Simulation summary

Compound & Theory & Remark & Result \\
\hline
CH3CH(CH3)NCCH2* → CH3CH(CH3)N* + CH2C* on Al/Ni-terminated NiAl(110) & optB88-vdW//rev-vdW-DF2 & the same calculation in rev-vdW-DF2 missed its lab check & transition-state energy relative to the adsorbed reactant 1.05 eV; transition-state level on the energy profile, with the gas-phase reactant as zero -0.82 eV \\
formation of Mo(NH)F2* and F* from Mo(NH)F3* on the Mo/N-terminated β-Mo2N(001) slab & RPBE//rev-vdW-DF2 & - & transition-state energy relative to the adsorbed reactant 0.83 eV \\